When the reaction Al(Me2amd)2* + F* → Al vacancy + AlF(Me2amd)2(g) (Me2amd = N,N'-dimethylacetamidinate) at a top Al atom (originally bonded to 4 F and 2 O) on AlOF in amorphous form (in a rebuilt form of the surface, 1.39 nm² cell) is calculated with r2SCAN+rVV10 (remark: not checked against measurements; a state may be metastable; one site of one small amorphous model), the E$_{des}$(etch product) is 4.66 eV.
When Ir$_{\mathrm{In}}$ in InP (indium phosphide) (net spin 0 μB at charge +2 and 1 μB at charge +1) is calculated with HISS (remark: from an extrapolated curve; such barriers missed their lab check, and real ones can be far lower), the electron capture barrier E$_{b}$ (classical, CCD, initial charge state q = +2) is 1.43 eV.
When wurtzite Al0.67Sc0.33N with P on 8.33% of the anion sites (stress-free, one quasi-random Al32Sc16P4N44 cell, lowest unconstrained path found for polarization reversal in 48 formula units) is calculated with r2SCAN+rVV10, the volume per cation at the transition state is 24.54 Å³, the (c/a)_TS is 1.537 and the calculated energy band gap (at the transition state) is 2.1 eV.
We ran B2GP-PLYP-D3(BJ)//ωB97X-D3(BJ) on the gas-phase dissociative electron attachment e⁻ + HfCl2(NH2) → HfCl(NH2)⁻ + Cl (remark: not checked against measurements) and found that its thermodynamic threshold (T = 0 K) is 4.52 eV.
When a free-standing (110) film of 16 cation layers cut from zinc blende (F-43m) GaN (indexed on a 4.5 × 4.5 × 4.5 Å cell, bare) is calculated with one-shot HSE06 on r2SCAN+rVV10 orbitals and geometries (remark: this method missed its lab check; the k-mesh can miss a band edge), the ionisation energy I from bulk E$_{v}$ (mean of top and bottom faces) is 6.69 eV.
We ran r2SCAN ΔSCF on r2SCAN+rVV10 geometries on an N atom (in C6H18N3Sn; bonded to 2 C and Sn, and to Ti of the surface; one of 2 alike) of reacted Sn(NMe2)4 (split into C6H18N3Sn (on Ti) and C2H6N (on Ti)) on clean (100)-oriented TiN surface (coverage 0.86 per nm²) (remark: its lab check passed, but had no case like this; other products may be lower; the hole is probably overscreened in this small cell) and found that its N 1s core-level binding energy relative to E$_{F}$ (calibrated against one experimental peak) is 398.85 eV, its E$_{B}$(N 1s) − E$_{B}$(substrate N 1s) is 1.64 eV and its screening component of the substrate-referenced nitrogen 1s binding-energy shift is 1.17 eV.
We ran r2SCAN-D4//ωB97X-D3(BJ) on the polar dissociation of an isolated AsHI molecule to AsI⁺ and H⁻ by electron impact (remark: not checked against measurements) and found that its thermodynamic threshold (T = 0 K) is 10.54 eV.
We ran a collision-limit estimate on r2SCAN-D4//PBE0-D3(BJ) on the gas-phase reaction ZrI(NMe2)3 → Zr(NMe2)3 + I (remark: not checked against measurements) and found that its maximum possible log10 k∞ at 200 °C, k∞ in s⁻¹ is -25.3, its maximum possible log10 k∞ at 300 °C, k∞ in s⁻¹ is -17.9 and its maximum possible log10 k∞ at 400 °C, k∞ in s⁻¹ is -12.7.
We ran r2SCAN+rVV10 on the reaction O-H* + HfCp(NMe2)3 → O-Hf(C5H5)(NMe2)2* + HNMe2 (HfCp(NMe2)3 = (cyclopentadienyl)tris(dimethylamido)hafnium) at a full inhibitor layer of trichloro(propyl)silane (bound by Si(nPr)Cl3 + H* → SiC3H7Cl2* + HCl; 2.5 per nm²) on amorphous HfO$_{2}$ with 6.7 OH/nm² (1.19 nm² cell) (remark: not checked against measurements; one patch of a glass that a learned potential made) and found that its ΔE$_{rxn}$ (separated reactants → separated products) is 1.41 eV.
When a C atom (in C8H8O2Ru; bonded to 2 H and 2 C; one of 2 alike) of reacted tricarbonyl(1,3-cyclohexadiene)ruthenium (split into C8H8O2Ru (on Cu) and CO (on Cu)) on bare Cu(111) surface (coverage 1.14 per nm²) is calculated with r2SCAN ΔSCF on r2SCAN+rVV10 geometries (remark: not checked against measurements; other products may be lower), the initial-state part of the C 1s shift (relative to C bonded to 2 H and 2 C in gaseous Ru(chd)(CO)3, after adding the adsorbate-free surface's work function) is 0.62 eV.
We ran r2SCAN+rVV10 on polar orthorhombic (Pca21) ZrO2 with Y on 12.5% of the cation sites and Mo on 6.25% of the cation sites (stress-free, one quasi-random Zr26Y4Mo2O64 cell, uniform polarization reversal with the polar and spacer layers swapping roles) and found that its volume per cation at the transition state is 34.74 Å³ and its calculated energy band gap (at the transition state) is 2.2 eV.
When the aqueous cleavage of the Sb-O bond of Sb(OH)2-OSb(OH)2 (a cluster model of the native oxide of a III-V compound of Sb) by HCl (3 further explicit waters, etchant at 1 mol/L, its parts already together, associative path) is calculated with ωB97M-V/C-PCM//B3LYP-D4 (remark: this method missed its lab check; no saddle was found, so a constrained structure stands in for it), the TS3 free energy vs. free reactants (Sb-O bond rupture, 25 °C) is 0.2 kJ mol⁻¹.
We ran HSE06 hybrid DFT on the Ti$_{\mathrm{In}}$–O$_{\mathrm{i}}$ pair in cubic indium oxide (charge 0, spin 1/2, on the In site with 6 O at a mean 2.19 Å, about C1 symmetry, nucleus: In with 6 O at 2.12 to 2.20 Å, 3.76 Å from the atom with the most spin) (remark: this charge is never the stable one; the isotropic part lacks core polarization) and found that its A$_{iso}$(¹¹⁵In) is -47.2 MHz and its anisotropic ¹¹⁵In hyperfine interaction constant b (A∥ = a + 2b) is 1.98 MHz.
When As2 Ca1 Ni2 (I4/mmm) (r2SCAN structure) is calculated with PBEsol + Boltzmann transport with a constant mean free path (remark: not checked against measurements), the transverse orbital magnetoresistance Δρ/ρ at Bλ = 100 T nm (averaged over three axes) is 0.78 %, the transverse orbital magnetoresistance Δρ/ρ at Bλ = 1000 T nm (averaged over three axes) is 23 %, the longitudinal Lorentz-force magnetoresistance Δρ/ρ$_{0}$ (three-axis mean, B × mean free path = 100 T nm) is 0.20 % and the longitudinal Lorentz-force magnetoresistance Δρ/ρ$_{0}$ (three-axis mean, B × mean free path = 1000 T nm) is 6.8 %.
When a Ti atom (in Cl3Ti; bonded to 3 Cl, and to 2 O of the surface) of the adsorbed product of the step O-H* + TiCl4 → O-TiCl3* + HCl on hydroxylated anatase TiO$_{2}$(001) surface (4.7 terminal OH/nm²) (coverage 0.78 per nm²) is calculated with PBEsol ΔSCF on r2SCAN+rVV10 geometries (remark: its lab check passed, but had no case like this; the real surface's full reconstruction is left out; its calibration, in a metal, may not carry over; the product may have lower forms; less sure, as electrons probably drifted into a level that the hole pulls down; less sure for a transition metal in a compound), the Ti 2p3/2 core ionization energy (relative to the vacuum level of the surface with no adsorbate, calibrated using one experimental peak) is 462.93 eV.
We ran PBE0-D4//rev-vdW-DF2 on the sublimation of 2 MoOF$_{4}$(s) to Mo$_{2}$F$_{8}$O$_{2}$(g) (chain structure, space group P21/c, 8 formula units per primitive cell) (remark: the same calculation in rev-vdW-DF2 missed its lab check on differences between like compounds) and found that its vibrationless sublimation energy Δ$_{sub}$E at 0 K is 84.6 kJ mol⁻¹ and its heat of sublimation at 298 K is 79.7 kJ mol⁻¹.
When the gas-phase dissociative electron attachment e⁻ + Ga(NMe2) → Ga + NMe2⁻ is calculated with CCSD(T)//ωB97X-D3(BJ) (remark: not checked against measurements), the thermodynamic threshold (T = 0 K) is 2.67 eV.
We ran ωB97M-V//r2SCAN+rVV10 on the reaction Zn(CH3)2(g) → ZnCH3* + CH3* (dissociative adsorption; ZnCH3 goes to the As atom and CH3 to the Al atom) at two bonded surface atoms (bare Al and bare As) on adsorbate-free AlAs(110) (1.36 nm² cell) (remark: not checked against measurements) and found that its energy of adsorption before reaction, with negative values for bound states is -1.39 eV and its ΔE$_{rxn}$ from the separated reactants to the product is -1.59 eV.
When the reaction NH3* → NH2* + H* on Mo(110) precovered with 2.7 CH2CHCH2 per nm² (1.12 nm² cell) is calculated with RPBE//rev-vdW-DF2 (remark: the barrier may be too high, as the path starts above the reactants' lowest state; any barrier to entering the layer is left out), the E$_{a}$,app (from the gas-phase reactant) is 0.68 eV.
We ran rev-vdW-DF2 on Ni(acac)2 adsorbed on Al/Ni-terminated NiAl(110) precovered with 12.2 Al per nm² (1.64 nm² cell, acac: acetylacetonate) (remark: an adsorbed state may be short-lived) and found that its d$_{max}$(Ni-O) within the adsorbate is 2.09 Å.
When [Ru(C$_{2}$O$_{4}$)(H$_{2}$O)$_{4}$](aq) (octahedral, singlet, ligand bound by 2 carboxyl O; ligand, in any protonation state: oxalate) is calculated with B3LYP-D4/C-PCM with no outer waters, the ruthenium–carboxyl oxygen bond length is 2.079 Å, the shortest ruthenium–water bond length is 2.140 Å and the length of the longest ruthenium–water bond is 2.171 Å.
When TaCl_ads → Ta_ads + Cl_ads on Al$_{3}$Ta(110), Al-terminated is calculated with rev-vdW-DF2, the d(Ta–Cl) at the transition state for the bond being cleaved is 4.01 Å, the modulus of the imaginary harmonic frequency of the transition structure on a rigid slab is 24 cm-1, the net atomic Bader charges summed over the adsorbate in the transition state is -1.23 e and the ZPVE correction to the forward barrier height is -0.01 eV.
We ran LAK on Au1 In2 Na1 (Cmcm) (r2SCAN structure, axes a < c < b) and found that its Sharvin conductance per unit area through the (001) plane is 0.456 ×10¹⁵ S/m², its Sharvin conductance per unit area through the (100) plane is 0.448 ×10¹⁵ S/m², its Sharvin conductance per unit area through the (010) plane is 0.290 ×10¹⁵ S/m², its Sharvin conductance per unit area through the (110) plane is 0.425 ×10¹⁵ S/m², its Sharvin conductance per unit area through the (101) plane is 0.433 ×10¹⁵ S/m² and its Sharvin conductance per unit area through the (011) plane is 0.401 ×10¹⁵ S/m².
When Gd–Si co-doped polar o-phase ZrO$_{2}$ (Pca2_1) with Gd on 12.5% and Si on 6.25% of cation sites, compensated by vacancies on 3.12% of O sites (stress-free, one quasi-random Zr26Gd4Si2O62 cell, single domain, axis 1 the long one and 3 along the polarization as counted from fluorite) is calculated with r2SCAN meta-GGA (remark: not checked against measurements; the polar phase is strongly distorted), the e31 is -0.38 C/m², the e32 is -0.93 C/m², the e15 is 0.08 C/m² and the e24 is 0.75 C/m².